First-principles data

## In2 Rh2 Sn1 (P21/m)
r²SCAN results
shear modulus G: 53 GPa
Young's modulus E: 140 GPa

## Al4 Co3 Mn1 (R-3m)
r²SCAN results
shear modulus G: 92 GPa
Young's modulus E: 230 GPa

## Sb3 Si1 Ti5 (Pnma)
r²SCAN results
shear modulus G: 56 GPa
Young's modulus E: 143 GPa

## Nb2 Re1 (I4/mmm)
r²SCAN results
shear modulus G: 111 GPa
Young's modulus E: 289 GPa

## C3 Mo2 Tc2 (P63/mmc)
PBEsol results
shear modulus G: 236 GPa
Young's modulus E: 583 GPa

## Rb8IrSi45 (P-4m2)
r²SCAN results
shear modulus G: 56 GPa
Young's modulus E: 136 GPa

## Rb4Nb4SbO6(B2O5)3(BO3) (P1)
r²SCAN results
shear modulus G: 21 GPa
Young's modulus E: 53 GPa

## Ag2 Ge1 Hg1 S2 Te2 (C2)
r²SCAN+rVV10 results
shear modulus G: 14 GPa
Young's modulus E: 37 GPa